First-principles data

formula  system  theory  remark  result
cluster of 4 Sn atoms on freestanding single-layer MoS2 with one S vacancy per 16 top-layer S sites  lowest form found, unreacted with the surface  r²SCAN+rVV10  this method missed its lab check; each separated part has a vacancy of its own; the flat form isn't level  binding energy per atom against isolated adatoms (positive if bound) -0.50 eV; energy to detach one atom as an isolated adatom -0.42 eV; energy to split into adsorbed clusters of 2 and 2 atoms -0.66 eV
6-atom niobium nucleus on α-cristobalite SiO2(101) bearing 4.9 single (non-geminal) silanols per nm²  lowest form found, unreacted with the surface  rev-vdW-DF2  the same calculation in r2SCAN+rVV10 missed its lab check; rests on an intact structure that is metastable against reacting with the surface  binding energy per atom against isolated adatoms (positive if bound) 3.76 eV; energy per atom relative to the bulk metal 2.55 eV; energy to split into adsorbed clusters of 4 and 2 atoms 5.40 eV; energy to split into adsorbed clusters of 3 and 3 atoms 5.43 eV
6-atom Nb cluster on TiN(111) terminated by a complete NH layer at the positions of the next N layer  lowest form found, unreacted with the surface  RPBE  the same calculation in r2SCAN+rVV10 missed its lab check; a larger cell may hold a lower, longer shape; rests on an intact structure that is metastable against reacting with the surface; a cluster reacted with the surface in this method; an idealized termination; the flat form isn't level  binding energy per atom against isolated adatoms (positive if bound) 0.41 eV; energy to detach one atom as an isolated adatom 0.64 eV; energy per atom relative to the bulk metal 1.75 eV; binding energy per atom against free atoms (positive if bound) 4.64 eV; energy to split into adsorbed clusters of 4 and 2 atoms 0.66 eV; energy to split into adsorbed clusters of 3 and 3 atoms 0.94 eV
clean TiC(100) surface with an adsorbed Pd_2 cluster  lowest form found, unreacted with the surface  DFT (PBEsol)  the same calculation in r2SCAN+rVV10 missed its lab check  binding energy per atom against isolated adatoms (positive if bound) 0.23 eV; energy to detach one atom as an isolated adatom 0.47 eV; energy per atom relative to the bulk metal 0.63 eV; binding energy per atom against free atoms (positive if bound) 3.82 eV